gaseous Si(GeH3)(NMe2)3, name: tris(dimethylamino)(germyl)silane by ωB97M-V//ωB97X-D3(BJ) → contribution of nitrogen 2p atomic orbitals to the molecular orbital that loses an electron on vertical ionization 62 %, contribution of hydrogen 1s atomic orbitals to the molecular orbital that loses an electron on vertical ionization 16 %, contribution of germanium 4p atomic orbitals to the molecular orbital that loses an electron on vertical ionization 11 %, root-mean-square (RMS) radius of the orbital from which the electron is removed in vertical ionization 2.4 Å
the reaction CH3CH2OH* → CH3CHOH* + H* on Ru(0001) precovered with 11.8 F per nm², 1.02 nm² cell by harmonic transition-state theory on r²SCAN+rVV10//rev-vdW-DF2 (remark: the same calculation in rev-vdW-DF2 missed its lab check on clean surfaces' barriers; any barrier to entering the layer is left out) → log10 of the reactive sticking coefficient at 300 °C, neglecting site blocking by the layer -4.2
Mo at the Σ5 (001) twist grain boundary in fcc Ir, substituting for Ir, 1.35 solute atoms per nm² by r²SCAN + Landauer transport (remark: this method missed its lab check on pure metals' clean boundaries; may not be converged) → added area-specific resistance vs. the undoped boundary 0.057 fΩ m², resistance-area product 0.661 fΩ m², mean electron reflectance 57.3 %, G/A (Landauer) 0.8664 ×10¹⁵ S/m²
AlN, germanium incorporated on the aluminum sublattice paired with lithium incorporated on the aluminum sublattice, charge +1, spin 1, about C1 symmetry, nucleus: Al with 4 N at 1.87 to 1.90 Å, 4.62 Å from the atom with the most spin by PBEsol on HSE06 geometries (remark: the ground state is unsure) → aluminum-27 nuclear quadrupole coupling eQV_zz/h 4.61 MHz, site spin magnetisation (Voronoi-cell integration) -0.001 electrons
NF3 adsorbed on bare monoclinic HfO2(001), coverage 0.95 per nm², intact by HSE06-D3//r²SCAN+rVV10 (remark: not checked against measurements; the surface is metastable, as it has a lower form; at best metastable, as a reacted form is lower in r2SCAN+rVV10) → electronic adsorption energy ΔE$_{ads}$, exothermic negative -0.23 eV
β-Si3N4(0001) with 6.0 NH2 and 6.0 NH per nm², band of the symmetric N-H stretch of hydrogen-bonded NH2 bonded to Si (one mode per cell) at the reacting site after the step N-H* + RuCp2 → N-Ru(C5H5)* + CpH, 1.5 nm² cell by HSE06-D3(BJ) (remark: such values missed their lab check in r2SCAN+rVV10; the product may have lower forms) → wave number (harmonic) 3517 cm-1
OH-terminated α-Al$_{2}$O$_{3}$(0001) with 15.3 bridging OH nm⁻², band of the bend of OH bonded to two Al (the 3rd highest in wavenumber of 3 such; 2 modes per cell) at the reacting site after the step O-H* + SiPh(OMe)3 → O-SiPh(OMe)2* + MeOH, 1.4 nm² cell by r²SCAN+rVV10 (remark: not checked against measurements; the product may have lower forms) → out-of-plane IR intensity per cell 9.3 km/mol
GaN, phosphorus incorporated on the nitrogen sublattice paired with interstitial hydrogen, net spin 1 μB at charge 0 and 0 μB at charge -1, in a metastable form at charge 0 by HISS (remark: one charge is never the lowest (negative U)) → mass-weighted lattice relaxation ΔQ between the 0 and -1 charge states 1.96 amu^½ Å, largest atomic displacement between the 0 and -1 charge states 0.23 Å